First-principles data

compound & symmetry & case & functional & remark & result \\
\hline
Si(OH)$_{3}$-SnH$_{3}$ + H$_{2}$O$_{2}$ reaction in water (Si–Sn bond oxidation, cluster model of SiGeSn) & - & explicit solvation by 3 extra waters, 1 molar etchant, oxidation in more than one elementary step & B3LYP-D4/C-PCM & this method missed its lab check & G(top) − G(bottom) at 25 °C for the two points that set the ωB97M-V barrier 53.0 kJ mol⁻¹ \\
clean TiN(100) surface & - & dicarbonyl(methylcyclopentadienyl)(nitrosyl)molybdenum adsorbed, cell footprint 1.16 nm², gas pressure set to 10 Pa & transition-state theory on optB88-vdW//r2SCAN+rVV10 & not checked against measurements & log10 θ$_{mol}$,eq (fractional, non-reactive) at 250 °C 0.0 \\
Si0.5Ge0.5(100)-(2×1), with one H on each dimer atom & - & reaction Si-H* + GeH4 → Si-GeH3* + H2, 1.22 nm² cell, gas at 10 Pa & transition-state theory on ωB97M-V//r2SCAN+rVV10 & r2SCAN+rVV10 missed its lab check on sticking probabilities; one random arrangement of the alloy; other bonds change too; with estimated vibrations & log10 of the forward rate constant from the adsorbed state (s⁻¹) at 250 °C -13.2 \\
Ca and Ti co-doped wurtzite GaN (25% and 25% of cation sites, respectively) & - & 0 GPa, Ga$_{24}$Ca$_{12}$Ti$_{12}$N$_{48}$ quasirandom supercell, single configuration & r2SCAN+rVV10 & - & cell volume per cation 25.77 Å^3; axial ratio 1.554; ⟨u⟩ 0.3905 \\
the gas-phase dissociative electron attachment e⁻ + AlClBr2 → AlBr2⁻ + Cl & - & - & B2GP-PLYP-D3(BJ)//ωB97X-D3(BJ) & not checked against measurements & thermochemical threshold at 0 K 2.41 eV \\
beta-Si$_{3}$N$_{4}$ & P6$_{3}$/m, no. 176 & H$_{i}$-C$_{Si}$ complex, charge -1, Cs symmetry, local vibrational mode: the 2nd highest of 4 found about its light atoms, a bend or wag of H across its bond to C & HSE06 at r2SCAN's lattice & the defect has a further local mode, which wasn't calculated & ν$_{harm}$ 1441 cm⁻¹ \\
m-ZrO$_{2}$ & - & Si$_{Zr}$-Nb$_{Zr}$ complex, C1-symmetric defect with net charge -1 & PBEsol at r2SCAN's lattice & - & average Si–O bond length over 4 bonds to the defect Si 1.691 Å \\
GaN (P63mc) at a doping level of 2.7×10²¹ cm⁻³ (6.25% substitution of Ga by Si) & - & periodically doped with neutral impurities, r2SCAN cell parameters from before doping, excluding SOC & LAK on r2SCAN geometries & the same calculation in HSE06 missed its lab check & theoretical Δ(E$_{C}$ − E$_{V}$) of the pristine host with the same density n of jellium-compensated electrons -0.051 eV; optical bandgap increase of the undoped host with as many excess electrons in a homogeneous neutralizing background 2.135 eV; electron optical effective mass (undoped host, same electron concentration, jellium background) 0.625 mₑ; unscreened free-carrier plasma energy of the undoped crystal with as many electrons and a uniform neutralising background 2.46 eV \\